1. gallium nitride (GaN), N_i–N_i, charge +1, C1 symmetry, local vibrational mode: the highest of 7, shared by the defect's N and N: DFT-r2SCAN fraction of the mode's kinetic energy on one of the two N atoms of the defect 0.54, mode kinetic energy fraction on the second of the defect's two N atoms 0.38, mode localization by kinetic energy fraction on the more strongly participating of 2 N neighbors 1.40 Å from the defect's N 0.04, mode localization by kinetic energy fraction on the more weakly participating of 2 N neighbors 1.40 Å from the defect's N 0.04, angle between the c axis and the displacement of one of the two N atoms in the defect 46 degrees
2. gallium arsenide (GaAs), N_As–S_As, charge +1, Cs symmetry, local vibrational mode: the 2nd highest of 3: DFT-r2SCAN (remark: the cell may be too small) kinetic energy distribution (KED) fraction for the N atom in the defect 0.94, angular deviation from ⟨110⟩ of the motion of the nitrogen atom in the defect 0 degrees